Calculated properties

| crystal | symmetry | case | theory | remark | result |
|---|---|---|---|---|---|
| Lu9ZnGa2 | Cmmm, #65 | cell parameters taken from Y9ZnGa2 | GGA-PBEsol | - | density of states within about 0.4 eV of the Fermi level 1.076 states/eV per atom |
| RbUF6 | R-3, #148 | - | SevenNet-0 (machine-learned potential) | - | elastic constant C44 3.66 GPa; Poisson's ratio (Hill average) 0.291; longitudinal speed of sound in a polycrystal 2.087 km/s; transverse speed of sound in a polycrystal 1.132 km/s; elastic Debye temperature 140.3 K |
| NaLi2AcBi2 | P-3m1 | - | B1WC | - | theoretical smallest direct gap 1.531 eV |
| Ta7W | C2/m | - | r²SCAN | - | shortest distance from W to its first shell of neighbours 2.785 Å; longest distance from W to its first shell of neighbours 2.825 Å |
| Hf5Al4 | P63/mcm, #193 | - | GGA-PBEsol | - | energy of formation -0.33 eV/atom |
| W2RuCo5 | Amm2, #38 | -1.5% axial strain in the [010] direction | r2SCAN+rVV10 | - | density of states within about 0.2 eV of the Fermi level 0.844 states/eV per atom |
| AuAg | P21/m, #11 | - | HSE | - | volume 17.6 Å³/atom |
| Ni2Se3 | Cmcm, #63 | cell parameters taken from Pd2Se3 | DFT-LDA | - | theoretical band gap 0.21 eV |
| BaIn4GeSi2 | P4/mmm, #123 | - | BEEF-vdW | - | energy of formation -0.02 eV/atom |
| TaNb2VN4 | Pmm2, #25 | - | GGA-PBEsol | - | volume 10.1 Å³/atom |
| Yb3InN2 | P63/mmc, #194 | - | PET-OMat-S (machine-learned potential) | doubtful: it relaxed to a cell whose proportions differ from the given one's by over 8% | bulk modulus 104 GPa |
| Na5CuO2Te | P4/mmm, #123 | [100], [001] shear strain component = +2.4% | HSE | - | mean distance to the nearest neighbour 2.272 Å; shortest distance from Na to its first shell of neighbours 2.361 Å; longest distance from Na to its first shell of neighbours 2.417 Å |
| Si2H2Cl4 | P21/c, #14 | at 1 GPa | SevenNet-0+D3(BJ) (machine-learned potential) | - | volume 20.5 Å³/atom |
| SrZn2InGe | I4mm | on the lattice of SrMg2InGe | BEEF-vdW | - | density of states within about 0.2 eV of the Fermi level 0.244 states/eV per atom |
| Nb4W2AgCu | R-3m | - | r²SCAN | - | density of states within about 0.2 eV of the Fermi level 0.837 states/eV per atom; shear modulus (Hill average) 46.11 GPa; Young's modulus (Hill average) 128.5 GPa; elastic constant C11 272.6 GPa; elastic constant C12 172.2 GPa; elastic constant C13 157.4 GPa |
| Cd3WN4 | I-42m | - | HSE | - | theoretical band gap 2.11 eV |
| GeCO4 | I-4, #82 | - | optB86b-vdW | - | mean electron mass 0.63 m_e |
| Ga2STe2 | R-3m, #166 | - | vdW-DF2 | - | density of states within about 0.2 eV of the Fermi level 0.586 states/eV per atom |
| BaZnAsF | P4/nmm, #129 | - | GLLB-SC | - | theoretical band gap 0.52 eV |
| HfPo | F-43m, #216 | - | r2SCAN+SOC | - | density of states within about 0.2 eV of the Fermi level 1.568 states/eV per atom; energy relative to the NiAs type structure 782.8 meV/atom |
| ScLaAl2O6 | P-3m1 | - | SevenNet-l3i5+D3(BJ) (machine-learned potential) | - | bulk modulus 163 GPa |
| Ta2V2NbCr7Mo4 | I-42m, #121 | - | SevenNet-l3i5 (machine-learned potential) | - | lowest optical phonon at the zone centre (negative if imaginary) 89.62 cm⁻¹ |
| FeO4 | I-42m, #121 | - | rev-vdW-DF2 | doubtful: two programs disagree under rev-vdW-DF2 | theoretical band gap 0.55 eV |
| Lu4AuCu2Ga | R-3m | on the lattice of Sc4AuCu2Ga | r²SCAN | - | mean distance to the nearest neighbour 2.824 Å; mean distance from the Lu site to its first shell of neighbours 2.985 Å |